Calculated properties

According to r2SCAN meta-GGA, a pair made of a substitutional Sr impurity at the La site and an O vacancy (Sr<sub>La</sub>–V<sub>O</sub>) in A-La<sub>2</sub>O<sub>3</sub> has a lowest energy found relative to the nearest pair (charge +1, 3.68 Å apart) of 0.28 eV, a lowest energy found relative to the nearest pair (charge +1, 4.59 Å apart) of 0.20 eV, a lowest energy found relative to the nearest pair (charge +1, 4.64 Å apart) of 0.19 eV and a lowest energy found relative to the nearest pair (charge +1, 5.39 Å apart) of 0.16 eV.

According to r2SCAN meta-GGA, Ba<sub>20</sub>Ga<sub>5</sub>Ir<sub>7</sub>O<sub>44</sub> (Pm) has an energy of formation of -2.28 eV/atom.

According to r2SCAN with HSE06 band edges, Ge on B's site in w-BN (P63mc) has a unpaired electrons (charge +1) of 0.00, a unpaired electrons (charge 0) of 1 and a unpaired electrons (charge -1) of 0.00.

At the r2SCAN+rVV10 level, the (110) surface of TaTe<sub>4</sub> (P4/ncc) (terminated by 2 Te, with Te beneath) shows a tensile surface stress averaged over directions of -0.2 N/m.

At the r2SCAN meta-GGA level, ZrCoP (Pnma) shows a volume of 13.8 Å³/atom.

At the r2SCAN with HSE06 band edges level, a substitutional Eu impurity at the Ca site (Eu<sub>Ca</sub>) in sarabauite (CaSb<sub>10</sub>O<sub>10</sub>S<sub>6</sub>) (remark: The perfect crystal gains by a distortion that a defect or a carrier set off in another calculation, so it is probably unstable at 0 K, and these numbers are for the undistorted form) shows a transition level above valence band (+1/0) of 1.27 eV, a transition level below conduction band (+1/0) of 1.24 eV, a transition level above valence band (0/-1) of 2.13 eV and a transition level below conduction band (0/-1) of 0.37 eV.

According to r2SCAN+rVV10, the (111) surface of ordered Ba<sub>0.5</sub>Sr<sub>0.25</sub>Ca<sub>0.25</sub>Se (P2/m) (Ba<sub>2</sub>SrCaSe<sub>4</sub>-terminated, with Ba<sub>2</sub>SrCaSe<sub>4</sub> beneath) has an outer atoms move out from slab middle (Ca) of -0.23 Å, an outer atoms move out from slab middle (Ba) of 0.04 Å and an outer atoms move out from slab middle (Sr) of -0.09 Å.

According to r2SCAN with HSE06 band edges, a substitutional Mg impurity at the La site (Mg<sub>La</sub>) in La<sub>2</sub>SiO<sub>4</sub>Se (Pbcm) (4d position, fractional coordinates 0.38, 0.54, 0.25) (remark: further charges may be stable) has a zero phonon line (electron capture at charge 0) of 2.95 eV, a relaxation energy (electron capture at charge 0) of 0.93 eV, a mean phonon energy (electron capture at charge 0) of 26 meV, a lower bound on the Huang Rhys factor (electron capture at charge 0) of 35.1, a classical barrier to nonradiative capture (electron capture at charge 0) of 1.10 eV and an emission peak if radiative (electron capture at charge 0) of 2.02 eV.

According to r2SCAN+rVV10, YO (P-3m1) has a nearest neighbours (Y–O) of 2.22 Å.

According to r2SCAN+rVV10, Bi<sub>3</sub>GeS<sub>6</sub> (Cmc2<sub>1</sub>) has a computed band gap of 0.00 eV.

At the r2SCAN meta-GGA level, the (11-20) surface of Nd<sub>3</sub>CuGeS<sub>7</sub> (P6<sub>3</sub>) (terminated by a half layer of Cu<sub>2</sub>Ge<sub>2</sub>S<sub>2</sub>, with 2 S beneath) shows a surface energy of 0.94 J/m2.

At the r2SCAN+U level, a chemically disordered alloy of FeRhO<sub>3</sub> (R-3c) shows an energy of formation of -1.32 eV/atom.

According to r2SCAN meta-GGA, the (20-1) surface of Cu<sub>2</sub>CdSnSeS<sub>3</sub> (Cm) (CdSnS<sub>2</sub>-terminated, with Cu<sub>2</sub>SeS beneath) has a work function of 5.20 eV.

At the HSE06 hybrid DFT level, antisite Si on the Mg sublattice (Si<sub>Mg</sub>) in low clinoenstatite MgSiO<sub>3</sub> (Wyckoff position 4e at (0.24, 0.01, 0.46)) (remark: further charges may be stable) shows a zero phonon line (hole capture at charge +1) of 4.09 eV, a relaxation energy (hole capture at charge +1) of 2.23 eV, a mean phonon energy (hole capture at charge +1) of 68 meV, a lower bound on the Huang Rhys factor (hole capture at charge +1) of 32.9, a classical barrier to nonradiative capture (hole capture at charge +1) of 0.38 eV and an emission peak if radiative (hole capture at charge +1) of 1.85 eV.

At the HSE06 hybrid DFT level, the (512) surface of Ba6Te2Se3S (C2/m) (ending in Ba2TeSe (out of Ba6Te2Se3S) over Ba4TeSe2S (out of Ba6Te2Se3S) and Ba6Te2Se3S, from the bulk band edges) shows an ionization energy of 4.86 eV.

According to r2SCAN meta-GGA, the (101) surface of Ti<sub>6</sub>In<sub>2</sub>N (P4/mmm) (terminated by 2 Ti, with TiIn beneath) has a work function of 3.26 eV.